| formula | system | functional | remark | core-level Ir 4f7/2 binding energy (from the Fermi level, calibrated to one measured line) [eV] | core-level Ir 4f7/2 binding-energy shift (relative to the substrate's own line) [eV] | initial-state part of the Ir 4f7/2 shift (relative to the substrate's own line) [eV] | final-state (screening) part of the Ir 4f7/2 shift (relative to the substrate's own line) [eV] |
|---|---|---|---|---|---|---|---|
| clean Ir(111) | surface Ir atom (bonded to 9 Ir, and to C of the adsorbate; 0.1 Å above the adsorbate-free surface's top heavy atom) beside the adsorbed product of the step NMe2* → MeN=CH2* + H* (earlier: NMe2 is adsorbed alone), coverage = 0.98/nm2 | r2SCAN ΔSCF on r2SCAN+rVV10 geometries | its lab check passed, but had no case like this; the product may have lower forms | 60.51 | -0.30 | -0.44 | 0.14 |